1. F7GeIn in P21: r2SCAN shear modulus 37.2 GPa, Young's modulus 90.5 GPa, Poisson ratio 0.21, density 4.84 g/cm³, hydrostatic bulk modulus 50.4 GPa, universal anisotropy index 2.6
2. Bi2CoO8Ru in Cmmm, recoil-free γ-ray resonance absorption by ruthenium-99: r2SCAN isomer shift against Ru metal (Ru) -0.13 mm/s, quadrupole coupling (Ru) 0.65 mm/s, field gradient Vzz (Ru) 8.44 ×10²¹ V/m², field gradient's asymmetry (Ru) 0.75
3. CLaZn in C2/m: r2SCAN elastic constant (C44) 29.7 GPa, elastic constant (C55) 33.6 GPa, elastic constant (C66) 4.8 GPa, elastic constant (C15) 6.6 GPa, elastic constant (C25) 2.0 GPa, elastic constant (C35) 4.8 GPa
4. Mn4NiPt5 in Pmmm: r2SCAN nearest neighbours (Mn–Pt) 2.67 Å, nearest neighbours (Ni–Pt) 2.67 Å
5. Bi2InLa in P4/mmm: r2SCAN+rVV10 (remark: metallic, and in good metals electrons carry most of the heat) bulk over shear modulus 3.22, longitudinal sound speed 2.88 km/s, transverse sound speed 1.35 km/s, mean sound speed 1.52 km/s, Debye temperature 146 K, minimum lattice thermal conductivity 0.32 W/(m K)
6. CeClS2Tl in P21/m: r2SCAN+rVV10 shifted to the HSE06 gap calculated onset above band gap 0.37 eV, onset of direct absorption at 10 per μm 2.43 eV, direct absorption at 589 nm 1.6 per μm, efficiency of an ideal solar cell 0.5 μm thick by direct absorption 17.0 %
7. BaCaI4 in P2/m: r2SCAN+rVV10 shifted to the HSE06 gap onset of direct absorption at 1 per μm 4.82 eV, calculated onset above band gap 0.61 eV, onset of direct absorption at 10 per μm 5.10 eV, direct absorption at 589 nm 0.00 per μm, efficiency of an ideal solar cell 0.5 μm thick by direct absorption 0.0 %
8. Cd2O6PbU in R-3: r2SCAN shifted to the HSE06 gap refractive index at 589 nm (across c) 2.27, refractive index at 589 nm (along c) 2.28
9. AlLaNi2 in P63/mmc: r2SCAN plasma frequency 4.45 eV, rms Fermi velocity 4.35 ×10⁵ m/s, resistivity times mean free path 11.7 ×10⁻¹⁶ Ω m², lowest plasma frequency 3.53 eV, highest plasma frequency 4.84 eV, resistivity times mean free path along best axis 10.3 ×10⁻¹⁶ Ω m²
10. Cs3LiPu2S6 in C2/m: r2SCAN+rVV10 magnetisation 0.27 T
11. Ge2In6Ir in P-62m: r2SCAN mean Bader basin volume (Ir) 23.9 Å³, mean Bader basin volume (In) 21.1 Å³, mean Bader basin volume (Ge) 24.3 Å³
12. HfPtRh in P63/mmc: r2SCAN elastic constant (C11) 323 GPa, elastic constant (C12) 218 GPa, elastic constant (C13) 130 GPa, elastic constant (C33) 387 GPa, elastic constant (C44) 18.3 GPa
13. Br4Ge19P4 in P-43n: r2SCAN bulk over shear modulus 1.30, longitudinal sound speed 5.38 km/s, transverse sound speed 3.32 km/s, mean sound speed 3.66 km/s, Debye temperature 394 K, minimum lattice thermal conductivity 0.87 W/(m K)
14. Nb3RuTa2 in Cmmm: r2SCAN (remark: metallic, and in good metals electrons carry most of the heat) bulk over shear modulus 2.65, longitudinal sound speed 5.14 km/s, transverse sound speed 2.58 km/s, mean sound speed 2.89 km/s, Debye temperature 334 K, minimum lattice thermal conductivity 0.86 W/(m K)
15. Br9Cs5Nb2S4 in Immm: r2SCAN+SOC valence spin splitting 0.00 meV, valence spin splitting coefficient α 0.00 eV Å, conduction spin splitting 0.00 meV, conduction spin splitting coefficient α 0.00 eV Å
16. Ru2TaZr in P4/mmm: r2SCAN wavelength (dip in reflectance) 720 nm, reflectance (dip in reflectance) 46 %